gaseous GeH2Br2, name: dibromogermane / binary-encounter-Bethe (BEB) theory on Hartree-Fock orbitals with an ωB97M-V threshold (remark: not checked against measurements) / total electron-impact ionization cross section at 100 eV: 10.9 Å² / total electron-impact ionization cross section at 200 eV: 8.09 Å² / total electron-impact ionization cross section at 500 eV: 4.49 Å² / total electron-impact ionization cross section at 1000 eV: 2.66 Å²
neutral B atom interacting with a neutral Nb atom in vacuum, lowest state found, repulsive part of V(R), classical collision of moving B with stationary Nb, lab-frame projectile energy / scalar-relativistic r2SCAN (remark: not checked against measurements) / nuclear stopping cross section (at 112 eV): 49.1 eV Å² / nuclear stopping cross section (at 335 eV): 83.8 eV Å² / nuclear stopping cross section (at 1116 eV): 126 eV Å² / nuclear stopping cross section (at 3349 eV): 160 eV Å²